Computed values

| Formula | System | Functional | Remark | Surface energy per unit area (mean of both faces, relative to the crystal and free H2O at 0 K) [J/m^2] | ΔE per adsorbed H₂O with respect to the clean film (negative when adsorption is favored) [eV] |
|---|---|---|---|---|---|
| a free-standing (110) film of 8 cation layers cut from tetragonal (P42/nmc) ZrO2 | indexed on a 3.6 × 3.6 × 5.2 Å cell, with 2 H2O taken up on each face per 26 Å² cell | r2SCAN+rVV10 | this method missed its lab check | -0.23 | -1.872 |